Calculated properties

r2SCAN on r2SCAN+rVV10 geometries predicts that a surface Zr atom (bonded to 5 F and 3 O; 1.8 Å below the surface's top heavy atom; one of 3 alike) of ZrO2(-111) (monoclinic, fluorinated, F coverage 18.0 nm⁻²) (remark: the surface is metastable, as it has a lower form) has a Bader charge of Zr (ground state) of 2.76 e and a Bader charge of Zr (with the core hole, counting its charge) of 2.88 e.
r2SCAN on r2SCAN+rVV10 geometries predicts that a Zr atom (bonded to 4 N, and to 2 Si of the surface) of intact adsorbed Zr(NMe2)4 on adsorbate-free Si(100) with buckled Si-Si dimers in a p(2×2) arrangement (surface coverage 0.85 nm⁻²) has a Bader charge of Zr (ground state) of 2.23 e.
r²SCAN gives F on O's site next to F on O's site in HfZrO4 (Pc) (polar orthorhombic phase, Hf and Zr in alternate (001) planes, charge -2, on the O site with 2 Zr at 2.04 to 2.16 Å and 1 Hf at 2.13 Å and the O site with 2 Zr at 2.03 to 2.16 Å and 1 Hf at 2.13 Å, atom: Zr with 6 O at 2.20 to 2.88 Å and 2 F at 2.20 to 2.31 Å, 2.2 Å from the defect) a Bader charge of Zr (ground state) of 1.66 e and a change in the Bader charge of Zr (from the perfect crystal) of -1.01 e.
r2SCAN on r2SCAN+rVV10 geometries predicts that a Zr atom (in Cl2HOZr; bonded to O and 2 Cl, and to 2 O of the surface) of the adsorbed product of the step O-ZrCl3* + H2O → O-ZrCl2(OH)* + HCl (earlier: ZrCl4 binds at O-H and loses Cl as HCl) on (101) surface of α-cristobalite SiO2 with a single-silanol density of 4.9 nm⁻² (surface coverage 0.61 nm⁻²) (remark: the product may have lower forms) has a Bader charge of Zr (ground state) of 2.54 e, a Bader charge of Zr (with the core hole, counting its charge) of 2.56 e and an adsorbate's gain of Bader electrons with the core hole (which overstates the charge transfer) of 0.31.
r²SCAN predicts that the Zr vacancy in zircon (ZrSiO4) (charge -2, atom: Zr with 7 O at 1.96 to 2.24 Å, 3.6 Å from the defect) has a Bader charge of Zr (ground state) of 2.72 e and a change in the Bader charge of Zr (from the perfect crystal) of -0.03 e.
r²SCAN gives decohesion at a (111) layer of zirconium atoms substituting for aluminum in Al (Fm-3m) (Γ_Zr = 3.63 nm⁻² (1 per 4 primitive 2D cells), cell charge q = 0, cut between atomic planes spaced by 2.30 Å, post-cleavage state with Zr on the geometry-optimized surface) a Bader charge of Zr of 0.85 e, a shortest Zr-Al distance of 2.819 Å and a height of Zr above the outermost host atom of -0.27 Å.
r²SCAN predicts that zirconium interstitial in amorphous Ti42C17N41 (atom relaxed after insertion at the largest voids, unweighted mean over sites) (remark: a learned potential made the glass) has a Bader charge of Zr (at rest) of 2.09 e, a Bader volume of Zr (at rest) of 12.6 Å³, a magnetic moment of Zr (at rest) of 0.0 μB and a distance from Zr to its nearest atom (at rest) of 2.12 Å.